Calculated properties

r2SCAN+rVV10 run on PtAl(111)/Tl₂BeF₄(100) junction (remark: this method failed a lab check: work of separation) finished: work of separation = 1.00 J m⁻²